NbWC (P4/nmm) by r2SCAN+SOC → electronic density of states near the Fermi level (within about 0.2 eV) 0.483 states/eV per atom
lanthanum hexaboride (LaB6) (Pm-3m), -2.4% biaxial strain in the (001) plane, other dimensions held by PBEsol → electronic density of states near the Fermi level (within about 0.2 eV) 0.122 states/eV per atom, E_strained − E_unstrained 19.59 meV per atom, average in-plane normal stress (+ tensile, − compressive) -13.77 GPa
TiRu (Pm-3m), on the lattice of ZrRu by WC → electronic density of states near the Fermi level (within about 0.2 eV) 0.287 states/eV per atom, mean carrier speed at the Fermi energy 5.164 10⁵ m/s
hcp Mg (P63/mmc), +1.5% biaxial strain in the (0001) plane, other dimensions held by PBEsol → electronic density of states near the Fermi level (within about 0.2 eV) 0.436 states/eV per atom, mean carrier speed at the Fermi energy 9.253 10⁵ m/s, Drude plasma energy ħω_p averaged over directions 7.737 eV, ħω_p,ab 7.619 eV, Drude plasma energy ħω_p along the c axis 7.968 eV, direction-averaged resistivity scaling figure of merit (ρ0λ) 9.513 10⁻¹⁶ Ω m²
Ti3CdC (Pm-3m), on the lattice of Ti3AlC by LDA → electronic density of states near the Fermi level (within about 0.2 eV) 0.684 states/eV per atom
L12 TiRh3 by BLYP → electronic density of states near the Fermi level (within about 0.2 eV) 0.896 states/eV per atom, mean carrier speed at the Fermi energy 4.177 10⁵ m/s
Cu3Au-type Pt3Pb by LDA → electronic density of states near the Fermi level (within about 0.2 eV) 0.288 states/eV per atom, mean carrier speed at the Fermi energy 3.042 10⁵ m/s, modulus of rigidity (Hill average) 54.22 GPa, Hill-averaged Young's modulus 150.4 GPa, C11 275.3 GPa, C12 195.5 GPa
Ti2Mg (P63/mmc) by LDA → electronic density of states near the Fermi level (within about 0.2 eV) 1.930 states/eV per atom, highest spin moment of any atom 0.000 μB
B2 W0.5Mo0.5 by LDA → electronic density of states near the Fermi level (within about 0.2 eV) 0.533 states/eV per atom
3C-elemental silver by PBE → electronic density of states near the Fermi level (within about 0.2 eV) 0.271 states/eV per atom, mean carrier speed at the Fermi energy 14.12 10⁵ m/s, modulus of rigidity (Hill average) 28.47 GPa, Hill-averaged Young's modulus 77.47 GPa, C11 112.6 GPa, C12 82.46 GPa [experiment: shear modulus 29 GPa (fcc), Young's modulus 75.8 GPa (fcc), C11 124 GPa (A1, single crystal, 298 K, adiabatic), C12 89.7 GPa (fcc, single crystal, 298 K)]
sederholmite (nickel(II) selenide) by r²SCAN → electronic density of states near the Fermi level (within about 0.2 eV) 0.607 states/eV per atom, modulus of rigidity (Hill average) 23.97 GPa, Hill-averaged Young's modulus 67.61 GPa, C11 170.8 GPa, C12 125.0 GPa, C13 91.57 GPa
B2 ZrRu (Pm-3m) by PBE → electronic density of states near the Fermi level (within about 0.2 eV) 0.307 states/eV per atom, mean carrier speed at the Fermi energy 6.972 10⁵ m/s, Drude plasma energy ħω_p averaged over directions 4.975 eV, direction-averaged resistivity scaling figure of merit (ρ0λ) 15.59 10⁻¹⁶ Ω m²
B2 CoGa by RPBE → electronic density of states near the Fermi level (within about 0.2 eV) 0.644 states/eV per atom, mean carrier speed at the Fermi energy 2.453 10⁵ m/s, Drude plasma energy ħω_p averaged over directions 3.981 eV, direction-averaged resistivity scaling figure of merit (ρ0λ) 14.68 10⁻¹⁶ Ω m²
titanium dicarbide (TiC2) (P6/mmm) by PBE → electronic density of states near the Fermi level (within about 0.2 eV) 0.325 states/eV per atom, mean carrier speed at the Fermi energy 5.107 10⁵ m/s
γ-TiAl (P4/mmm), at 4 GPa by PBEsol → electronic density of states near the Fermi level (within about 0.2 eV) 0.887 states/eV per atom, mean carrier speed at the Fermi energy 3.742 10⁵ m/s, Drude plasma energy ħω_p averaged over directions 5.041 eV, ħω_p,ab 5.209 eV, Drude plasma energy ħω_p along the c axis 4.688 eV, direction-averaged resistivity scaling figure of merit (ρ0λ) 8.391 10⁻¹⁶ Ω m²
calcium disilicide (CaSi2) (I4/mmm) by SCAN → electronic density of states near the Fermi level (within about 0.2 eV) 0.360 states/eV per atom, mean carrier speed at the Fermi energy 6.895 10⁵ m/s
SrGa4 (I4/mmm) by WC → electronic density of states near the Fermi level (within about 0.2 eV) 0.218 states/eV per atom
AlB2-type TiB2 (P6/mmm) by PBEsol → electronic density of states near the Fermi level (within about 0.2 eV) 0.128 states/eV per atom, Drude plasma energy ħω_p averaged over directions 3.659 eV, ħω_p,ab 3.769 eV, Drude plasma energy ħω_p along the c axis 3.428 eV, direction-averaged resistivity scaling figure of merit (ρ0λ) 22.27 10⁻¹⁶ Ω m², ρλ figure of merit for basal-plane transport 20.37 10⁻¹⁶ Ω m²
NiWMoAl (F-43m), on the lattice of TiWMoAl by PBEsol → electronic density of states near the Fermi level (within about 0.2 eV) 0.886 states/eV per atom, mean carrier speed at the Fermi energy 2.928 10⁵ m/s, highest spin moment of any atom 0.000 μB, Drude plasma energy ħω_p averaged over directions 4.078 eV, direction-averaged resistivity scaling figure of merit (ρ0λ) 10.34 10⁻¹⁶ Ω m²
VNb2CN2 (P-6m2), on the lattice of TaNb2CN2 by PBE → electronic density of states near the Fermi level (within about 0.2 eV) 0.487 states/eV per atom
zirconium monosulfide (ZrS) (P4/nmm), +6.75% shear strain between [100] and [001] by GFN1-xTB (tight binding) (remark: doubtful: the cells may differ in a second way, such as a distortion that only some of them made, so their differences needn't come from the stated change) → electronic density of states near the Fermi level (within about 0.2 eV) 2.595 states/eV per atom, mean carrier speed at the Fermi energy 0.756 10⁵ m/s, E_strained − E_unstrained -25.01 meV per atom, τ_shear -1.666 GPa
rock-salt ScN (Fm-3m) by PW91 → electronic density of states near the Fermi level (within about 0.2 eV) 0.020 states/eV per atom
diamond-cubic Ge (Fd-3m), +0.75% biaxial strain in the (001) plane by PW91 (remark: doubtful) → electronic density of states near the Fermi level (within about 0.2 eV) 0.031 states/eV per atom
TiMo3 (P4/mmm) by r²SCAN → electronic density of states near the Fermi level (within about 0.2 eV) 0.697 states/eV per atom, mean carrier speed at the Fermi energy 5.793 10⁵ m/s, modulus of rigidity (Hill average) 90.50 GPa, Hill-averaged Young's modulus 239.2 GPa, C11 393.9 GPa, C12 152.6 GPa
Al (Fm-3m), at 10 GPa by PBE → electronic density of states near the Fermi level (within about 0.2 eV) 0.356 states/eV per atom, mean carrier speed at the Fermi energy 14.74 10⁵ m/s, modulus of rigidity (Hill average) 52.26 GPa, Hill-averaged Young's modulus 137.1 GPa, C11 178.5 GPa, C12 92.68 GPa [experiment: Al (Fm-3m) at ambient pressure: shear modulus 26.1 GPa (293 K); Al (cubic, Fm-3m) at ambient pressure: C12 61.3 GPa (single crystal, 298 K); Al (fcc, Fm-3m) at ambient pressure: Young's modulus 70 GPa, C11 106.8 GPa (298 K)]
CsCl-type PdMg (Pm-3m) by PBE → electronic density of states near the Fermi level (within about 0.2 eV) 0.457 states/eV per atom, mean carrier speed at the Fermi energy 7.907 10⁵ m/s
AlIn2N2P (I-4m2) by r²SCAN → electronic density of states near the Fermi level (within about 0.2 eV) 0.062 states/eV per atom
YZnSn (P6_3mc), on the lattice of YAuSn by LDA → electronic density of states near the Fermi level (within about 0.2 eV) 0.488 states/eV per atom
Ni2TlS2 (I4/mmm) by SCAN → electronic density of states near the Fermi level (within about 0.2 eV) 0.860 states/eV per atom
δ-AuSn by PBE → electronic density of states near the Fermi level (within about 0.2 eV) 0.326 states/eV per atom, mean carrier speed at the Fermi energy 11.52 10⁵ m/s
4H-gold by optB86b-vdW → electronic density of states near the Fermi level (within about 0.2 eV) 0.295 states/eV per atom, mean carrier speed at the Fermi energy 13.04 10⁵ m/s
rock-salt scandium antimonide (Fm-3m) by RPBE → electronic density of states near the Fermi level (within about 0.2 eV) 0.178 states/eV per atom, mean carrier speed at the Fermi energy 6.416 10⁵ m/s